First-principles data

Experiment gives undoped GaP (zincblende, F-43m) a band gap of 2.27 eV (300 K). DFT-PBE gives Si substituting for P in zinc-blende GaP [F-43m] (1 in 16) a calculated maximum bandgap in the neighbourhood of the Fermi energy of 1.383 eV and a calculated energy separation between the highest filled and lowest empty states of 0.000 eV.
DFT-r2SCAN predicts that the (11$\bar{2}$0) face of As$_{2}$GaIn$_{2}$P [P3m1] (6.3 Å film) has an E$_{vac}$ − E$_{CBM}$ of 4.50 eV.
CHGNet 0.3.0 (machine-learned potential) predicts that the (001) face of AlGaS$_{3}$ [C2/m] (6.9 Å film) has a γ$_{surf}$ of 0.43 J/m^2.
PET-OMat-S (machine-learned potential) gives Ru3Ni [Pmmm] a shear modulus (VRH average) of 150.9 GPa, a Young's modulus (Voigt–Reuss–Hill average) of 381.9 GPa, a ν$_{VRH}$ of 0.265, an isotropic aggregate V$_{P}$ of 6.418 km/s, a shear sound speed (polycrystalline) of 3.630 km/s and a Debye characteristic temperature from elastic data of 509.7 K.
DFT (LDA) predicts that the (010) face of ordered GaP$_{0.25}$As$_{0.75}$ [Cm] (8.0 Å film) has an E$_{vac}$ − E$_{CBM}$ of 4.09 eV.
PBE0@PBE predicts that the (010) face of Al$_{3}$BP$_{4}$ [Cm] (5.6 Å film) has a calculated VBM–CBM gap of 2.14 eV.
DFT-HSE06 predicts that the (100) face of ordered Sn$_{0.5}$Ge$_{0.5}$O$_{2}$ [P$\bar{4}$2$_{1}$m] (9.3 Å film) has an IP of 9.27 eV.
DFT-PBE gives CsH$_{6}$KO$_{6}$Sn [R3] (remark: doubtful) a harmonic mean of the directional hole effective masses of 3.712 m_e.
PBE+D3(BJ) gives a sheet of TiSnSe4 [P2/m] (1 layer) a formation energy per atom of -0.57 eV per atom.
DFT-PBE gives the (010) face of C$_{5}$Ta$_{4}$W [Immm] (8.8 Å film) a calculated VBM–CBM gap of 0.00 eV.
PBE+D3(BJ) gives a 2D form of GaSb$_{3}$Se$_{4}$Te$_{2}$ [Cm] (2 layers) a ⟨d$_{NN}$⟩ of 2.752 Å, a thickness between the outermost atoms of 16.82 Å and an average spacing between adjacent layers of 9.657 Å.
PBE+D3 predicts that a neutral phosphorus vacancy (next to 4 Al) in ordered Ga$_{0.5}$Al$_{1.5}$NP [Pm] (32-atom cell) (remark: doubtful) has a total spin magnetic moment of the cell of 0.334 Bohr magnetons and a maximum site-projected spin moment of 0.076 Bohr magnetons.